First-principles data

amorphous Ga-Zn-O with Ga:Zn = 1:5, Zn atom (neighbours O at 1.92, 1.95 and 1.96 Å; H at 1.57 Å; nearest metal Zn at 2.93 Å; 1.57 Å from the defect) at interstitial H (charge -1; as H on metal; nearest metals Zn at 1.6 Å, Zn at 1.7 Å, Zn at 2.8 Å, Zn at 3.1 Å and Zn at 3.2 Å) by LAK on r2SCAN geometries (remark: such values missed their lab check; a learned potential made the glass; usually not the lowest form at this charge; includes a lasting rearrangement of the glass) => quadrupole coupling C_Q of ⁶⁷Zn -14.4 MHz, field-gradient asymmetry η 0.39
amorphous In-Zn-O with In:Zn = 1:2, Zn atom (bonded to 4 O; 2.69 Å from the defect) at interstitial H (charge +1; as a hydroxyl; nearest metals Zn at 2.3 Å, Zn at 2.4 Å, Zn at 2.5 Å, In at 2.6 Å and Zn at 2.7 Å) by r2SCAN (remark: such values missed their lab check; a learned potential made the glass; includes a lasting rearrangement of the glass) => quadrupole coupling C_Q of ⁶⁷Zn 9.5 MHz, field-gradient asymmetry η 0.76